We ran r²SCAN on dissolved Au in WSi2 (I4/mmm) (rich limits set by the pure elements or spontaneous vacancies, ignoring other compounds) (remark: this method missed its lab check; may not be converged with the cell's size; this route is in doubt) and found that its equilibrium activation energy for diffusion by the W vacancy mechanism, relative to its most stable site (W-rich limit) is 11.68 eV, its activation energy for Si-vacancy-mediated diffusion at equilibrium under W-rich conditions, referenced to the most stable site is 2.52 eV, its activation energy for W-vacancy-mediated diffusion at equilibrium under Si-rich conditions, referenced to the most stable site is 9.34 eV and its equilibrium activation energy for diffusion by the Si vacancy mechanism, relative to its most stable site (Si-rich limit) is 2.99 eV.